DFT results

compound	space group	case	theory	volume [Å3/atom]
Ba6Se3TeS2	C2/m	-3% biaxial strain in the (001) plane	PET-OMat-S (machine-learned potential)	35.8